First-principles data

Q: What does WC give for orthorhombic Ag5Pd5Sn2 (space group Pmm2) (ordering with Pmm2 symmetry, 17% of pairs unlike) (remark: doubtful: it includes the strain energy of another functional's geometry)?
A: The energy per atom referenced to the Pmmm-ordered phase with 67% unlike pairs is 9.784 meV/atom.